Simulation summary

trigonal Zn₂InSb₂ (P-3m1, no. 164), (11-20) surface, t_film = 8.6 Å
functional: DFT-r2SCAN
work function Φ: 4.76 eV

RhPt₅, (100) film, ~10 Å thick
functional: optB88-vdW
work function Φ: 5.69 eV